Compound & System & Method & Remark & Relative weight of the soft mode in the phonon part of the permittivity (E ∥ c) \\
\hline
anatase TiO2 with 1 Al for Ti and 1 interstitial H in 16 formula units & lowest arrangement found, stress-free, space group P1, the ideal anatase cell's axes a ≤ b & LDA & the same calculation in r2SCAN+rVV10 missed its lab check & 0.24 \\